* Sn6SiGe5 [Cm, no. 8]: r2SCAN+D3(BJ) energy of mixing from SnGe and SnSi in the Imm2 structure -1.412 meV/atom